According to PBEsol, LuLaRu$_6$Ge$_4$ (P6/mmm) (pressurized to 3 GPa) has an a-axis lattice constant of 5.514 angstrom, a c-axis lattice parameter of 7.517 angstrom, a D$_{calc}$ of 10.16 g cm⁻³, a mean distance to the closest neighbouring atom of 2.577 angstrom and a mean bond length between the Ge site and its 6 nearest neighbours of 2.463 angstrom. According to rSCAN, Li$_2$PbSnS$_5$ (P3m1) (remark: doubtful: it includes the strain energy of another functional's geometry) has a ΔH$_f$ of -0.6 eV per atom. At the PBE level, an atomically thin sheet of RuFeBr$_6$ (ε$_{biax}$ = +0.8% in plane) shows a D(E) averaged from about 0.2 eV below to about 0.2 eV above E$_F$ of 1.144 states/eV per atom, a near-E$_F$ spin polarization of -1.31 % and a highest spin moment of any atom of 3.516 μB. At the PBEsol level, LaAuCdCu (F$\bar{4}$3m) (pressurized to 4 GPa) shows an a-axis lattice constant of 6.859 angstrom, a D$_{calc}$ of 10.53 g cm⁻³, a mean distance to the closest neighbouring atom of 2.970 angstrom, a shortest Cd–X distance (X in the first shell) of 2.970 angstrom, a longest Cd bond length in the first coordination shell of 2.970 angstrom and a volume change of -4.196 %. According to r²SCAN, Ac$_2$ZnSn (Fm$\bar{3}$m) ((001)-plane biaxial strain: +1%, cell clamped out of plane) (remark: doubtful: differences from other cells or methods may come from unequal k-meshes, smearings or other settings) has a lowest optical phonon frequency at Γ (imaginary shown as negative) of 77.21 cm-1. At the r²SCAN level, ordered Cd$_{0.25}$Hg$_{0.25}$Zn$_{0.5}$S (P3m1) shows an average electron effective mass of 0.15 m0. According to PBEsol, a sheet of GeSe has a calculated bandgap of 0.8 eV. At the rev-vdW-DF2 level, GeMo2SnTe6 (R3) (-1.5% biaxial strain in the (0001) plane) shows an a-axis lattice constant of 7.120 angstrom, a c-axis lattice parameter of 19.69 angstrom, a D$_{calc}$ of 6.620 g cm⁻³, a mean distance to the closest neighbouring atom of 2.760 angstrom, a shortest Sn–X distance (X in the first shell) of 3.007 angstrom and a longest Sn bond length in the first coordination shell of 3.844 angstrom. According to r2SCAN+SOC, NiAs-type nickel bismuthide (+1% strain applied along the [0001] axis) has a calculated bandgap of 0.0 eV. When unstrained NiBi (B8_1, P63/mmc) is measured, the band gap is 0 eV (a metal, no gap). According to PBEsol, ordered W$_{0.75}$Mo$_{0.25}$O$_3$ (P4) has a ΔH$_f$ of -2.2 eV per atom. At the PBEsol level, ScTaC$_2$ (R$\bar{3}$m) shows a ΔH$_f$ of -0.8 eV per atom. At the rSCAN level, ordered Ta$_{0.5}$Nb$_{0.5}$Al$_3$ (C2/m) (pressurized to 8 GPa) shows a D(E) averaged from about 0.2 eV below to about 0.2 eV above E$_F$ of 0.109 states/eV per atom. At the PET-MAD-S 1.6 (machine-learned potential) level, AgMo$_3$ (P4/mmm) (remark: doubtful: it relaxed to a cell whose proportions differ from the given one's by over 8%) shows a Voigt–Reuss–Hill shear modulus of 52.90 GPa, a Young's modulus (Voigt–Reuss–Hill average) of 142.4 GPa, an elastic tensor component C$_{11}$ of 226.1 GPa, an elastic tensor component C$_{12}$ of 115.9 GPa, an elastic tensor component C$_{13}$ of 138.4 GPa and an elastic tensor component C$_{33}$ of 160.7 GPa. According to GFN1-xTB (tight binding), TaSi$_5$C$_6$ (P31m) has an elastic tensor component C$_{33}$ of 360.9 GPa, an elastic tensor component C$_{44}$ of 71.76 GPa, a Poisson's ratio (Hill) of 0.310, a polycrystalline longitudinal elastic wave velocity v$_l$ of 8.001 km/s, a shear sound speed (polycrystalline) of 4.201 km/s and a Debye characteristic temperature from elastic data of 614.5 K. At the PET-OMat-S (machine-learned potential) level, Ti$_8$Al$_2$C$_3$N$_3$ (P3m1) shows a lowest optical phonon frequency at Γ (imaginary shown as negative) of 62.04 cm-1. At the PBE level, ordered In$_{0.5}$Ga$_{0.5}$Sb$_{0.75}$P$_{0.25}$ (R3m) (+4.5% strain applied along the [11$\bar{2}$0] axis) shows a cell volume per atom of 31 Å³/atom.